Calculated properties

GW (G0W0 from PBE) gives Ga₂InSb₂As [P3m1, #156] (pressurized to 6 GPa) a calculated E_g^dir of 0.872 eV.